{"formula": "diffusion of subsurface H toward the Si-terminated Mo3Si(110) surface", "case": "the most weakly bound atom of an adsorbed layer of 10.3 H atoms/nm² (7 per cell), with the others left on the surface, from its most stable site up to 2.15 Å deep to that on the surface", "xc": "r²SCAN+rVV10 on rescaled rev-vdW-DF2 geometries", "remark": "not checked against measurements; a lower route may have been missed", "overall activation energy (no ZPE) [eV]": 0.42}
{"formula": "hexagonal titanium diboride (TiB2)", "sg": "P6/mmm, hexagonal", "case": "Mg_{i} diffusion", "xc": "r²SCAN", "Q_Bader(Mg), lowest-energy state [e]": 1.49, "Mg magnetic moment in the lowest-energy configuration [Bohr magnetons]": 0, "defect-induced volume change upon relaxation, lowest-energy state [Å^3]": 22.1, "shortest Mg-B distance in the lowest-energy state [Å]": 1.98, "shortest Mg-Ti distance in the lowest-energy state [Å]": 2.45}
{"formula": "periclase (magnesium oxide)", "case": "substitutional technetium on the magnesium site (Tc_{Mg}), charge +2, spin 3/2, about Oh symmetry, nucleus: Tc with 6 O at 2.02 Å, part of the defect and with the most spin", "xc": "HSE06", "remark": "transition-metal guests' couplings missed their lab check; the orbital term is left out, and may be large", "⁹⁹Tc Fermi contact coupling [MHz]": -340, "technetium-99 anisotropic hyperfine coupling b (A∥ = a + 2b) [MHz]": 0.00}
{"formula": "initially bare TiN(100), after 11.2 exchanges per nm² of N for 2 O", "case": "one impact of a neutral 25 eV Ar atom, incident along the normal, on a line that passes 1.72 Å from O 0.4 Å above the top and 1.61 Å from O 0.2 Å above the top, slab at 0 K, depths below the host's highest atom, negative above it", "xc": "r²SCAN molecular dynamics", "remark": "one trajectory, not a mean", "projectile kinetic energy at 40 fs [eV]": 5.09, "projectile kinetic energy at 53.8 fs [eV]": 4.51, "projectile kinetic energy at 72.6 fs [eV]": 1.63, "projectile kinetic energy at 97.9 fs [eV]": 1.98, "projectile kinetic energy at 134.8 fs [eV]": 2.73, "projectile kinetic energy at 151.6 fs [eV]": 2.74}
{"formula": "HCOOH* → CHOH* + O* on Ru(10-15) with 2.2 trimethylenemethane units per nm² preadsorbed", "case": "1.35 nm² cell, tmm: trimethylenemethane", "xc": "harmonic transition-state theory on rev-vdW-DF2", "remark": "this method missed its lab check on clean surfaces' barriers; the layer rearranges into a lower form than its reference; an adsorbed state may be short-lived; the layer has a lower arrangement that the search missed; counts from the reactant's rearranged layer; the search may have missed a lower arrangement of the layer", "log10(k_1/s⁻¹), forward step, T = 200 °C": 4.5, "log10(k_1/s⁻¹), forward step, T = 300 °C": 5.9, "log10(k_1/s⁻¹), forward step, T = 400 °C": 6.9}
{"formula": "InGaZnO4", "sg": "P2/m", "case": "Au on Ga's site, Ga and Zn ordered in rows, charge -1, spin 1/2, about Cs symmetry, nucleus: O with 1 Ga at 1.82 Å, 2 Zn at 1.92 to 2.12 Å and 1 Au at 2.26 Å, 2.26 Å from the atom with the most spin, mean of 2 alike", "xc": "r²SCAN on HSE06 geometries", "remark": "in a test radical the isotropic part was over 25% off the all-electron value", "¹⁷O A_iso [MHz]": -55.6, "anisotropic ¹⁷O hyperfine coupling constant b (A∥ = a + 2b) [MHz]": -17.4}
{"formula": "intermediate of the gas-phase ligand exchange Ru(CH3)Cp(CO)2 + Al(CH3)3 → Ru(CH3)2(CO)2 + Al(CH3)2Cp", "case": "singlet, with both the old and the new bonds", "xc": "ωB97X-D3(BJ)", "entropy minus the summed entropies of the isolated reactants, all at 1 bar and 298 K [J/(mol K)]": -198.9, "Ru···Al separation in the additional bonding contact between the reactants [Å]": 2.51, "MBO of the extra Ru–Al bond between the two reactants": 0.28, "Ru···C separation in the additional bonding contact between the reactants [Å]": 2.35, "MBO of the extra Ru–C bond between the two reactants": 0.39, "sum of Hirshfeld charges on the atoms of the first reactant [e]": 0.00}
{"formula": "H diffusion in bulk fcc Ir", "xc": "r²SCAN", "remark": "this method missed its lab check", "Q (formation + migration) [eV]": 0.30}
{"formula": "Hf(NMe2)4 adsorbed on 4H-SiC(000-1), with one H on each top C atom", "case": "coverage 1.02 per nm², intact", "xc": "ωB97M-V//r²SCAN+rVV10", "remark": "not checked against measurements", "E_ad (negative values indicate attraction to the surface) [eV]": -0.88}
{"formula": "gas-phase dissociation Co(NH2)(iPr-amd) → Co(iPr-amd) + NH2", "case": "iPr-amd: N,N'-diisopropylacetamidinato", "xc": "PBE0-D3(BJ)//ωB97X-D3(BJ)", "remark": "not checked against measurements", "BDE(0 K) [eV]": 3.65}
{"formula": "substitutional Ti on Ir sites at the IrAl(110)/O-terminated α-quartz SiO2(0001) coincidence interface", "case": "one solute atom per 1.27 nm², matched at 10:6 surface cells, rotated by 0°, SiO2 strained by 1.4% and -0.6%", "xc": "RPBE", "remark": "the same calculation in r2SCAN missed its lab check; an idealized interface, with no sites tried inside the SiO2; the partner has distorted; the conductor would break within itself first; the fracture surfaces are metastable; the bare oxygen-rich face may have a lower form", "free-surface minus interface segregation energy per solute atom (Rice-Wang, negative = embrittling), with the solute on the IrAl fracture surface [eV]": 0.90}
{"formula": "clean InP(110) surface", "case": "recoil ejection of P from the surface, kick 25° from the outward normal at a random open azimuth to the P atom, which has 3 P-In bonds to the surface and lies 0.01 Å below the highest atom, 1.47 nm² cell at 0 K", "xc": "HSE06 on r²SCAN geometries", "remark": "not checked against measurements", "energy to remove a neutral P atom to infinity without relaxation [eV]": 5.44}
{"formula": "complex formation equilibrium [Bi(C2H8NO)(OH)(H2O)5]³⁺ + C2H7NO ⇄ [Bi(C2H6NO)(C2H8NO)(H2O)4]³⁺ + 2 H2O in aqueous medium", "case": "ligand, in any protonation state: ethanolamine", "xc": "PBE0-D3(BJ)/SMD//B3LYP-D4 with no outer waters", "remark": "the same calculation in ωB97M-V/SMD missed its lab check; the method's mean absolute error on like measurements is 10.0 log units", "common logarithm of the equilibrium binding constant at 25 °C": 9.8}
{"formula": "Ga vacancy decorated with H near the interface of an Al2O3 overlayer on GaN(0001)", "case": "3.4 Å into the GaN from interface 1, the Ga face, (0001), of GaN against Al2O3", "xc": "HSE06", "remark": "one site in one model", "total spin magnetisation in charge state -2 [Bohr magnetons]": 0.00, "shortest interatomic distance from the H atom to a bonded neighbour, N, charge state -2 [Å]": 1.030, "IAO partial charge on H (charge state -2) [e]": 0.34}
{"formula": "an O vacancy in amorphous In-Si oxide (In:Si = 5:1)", "case": "mean over sites", "xc": "r²SCAN", "remark": "a learned potential made the glass; probably too shallow; leaves out levels buried in the valence band, so may be too shallow; some of its traps are shallow in r2SCAN, and may ionise in a larger cell", "occupied KS defect level relative to the CBM, charge state 0 [eV]": -0.69}
{"formula": "gas-phase dissociative electron attachment e⁻ + WHEt5 → WHEt4 + C2H5⁻", "xc": "ωB97M-V//ωB97X-D3(BJ)", "remark": "not checked against measurements", "minimum energy thermochemically required for the reaction at 0 K [eV]": 1.74}